Within hybrid DFT (HSE06), SrCaI4 (P2/m) is found to have a calculated energy gap of 4.50 eV.